Calculated properties

## adlayer of atomic H on Al/Cu-terminated θ-CuAl2(101), in-plane cell area 1.41 nm²
rev-vdW-DF2 results
remark: not checked against measurements
mean energy of formation per adsorbate from H$_2$(g) at 0.7 per nm²: -0.25 eV
mean energy of formation per adsorbate from H$_2$(g) at 4.3 per nm²: -0.26 eV
mean energy of formation per adsorbate from H$_2$(g) at 6.4 per nm²: -0.17 eV
mean energy of formation per adsorbate from H$_2$(g) at 21.3 per nm²: 0.00 eV

## gaseous TaCl5(AsH3)⁻, doublet, anion of: (arsine)pentachlorotantalum
ωB97X-D3(BJ) results
widest angle at tantalum between two Ta–Cl bonds: 175 °

## GaN(0001), with three F for every four top Ga atoms, band of the Ga-F stretch of F bonded to Ga (3 modes per cell), 1.0 nm² cell
rev-vdW-DF2 results
remark: the slab has an unscreened polarization field
mean internuclear distance r of the bonds taking part in the stretch: 1.789 Å

## rock-salt TiC (Fm-3m), B on C's site
RPBE results
remark: not checked against measurements
one third of the trace of the isotropic elastic dipole tensor, Tr(P)/3 (positive if the defect expands the lattice): 3.6 eV